DFT results

| compound | symmetry | case | theory | remark | result |
|---|---|---|---|---|---|
| Rh₆LaGe₄ | P6̄m2 | neutral vacant germanium site (9-fold site), 33-atom cell, from the pure elements | PBEsol | - | E_form 4.09 eV |
| AlNi₄Ca₂Si₃ | C222 | substitutional germanium impurity at the silicon site (4-fold site), 1 in 9 | LDA | doubtful: it includes the strain energy of another functional's geometry | substitution energy 0.31 eV |
| IrIn6Se2S | P1 | Sn substituting for In (site 6 of 6), 5.56% Sn | PBEsol | doubtful: the cells may differ in a second way, such as a distortion that only some of them made, so their differences needn't come from the stated change | electronic DOS in a window of about ±0.4 eV centered on the Fermi energy 0.207 states/eV per atom |
| WVGeSi₃ | P4mm | - | r²SCAN | - | enthalpy of formation -0.24 eV atom⁻¹ |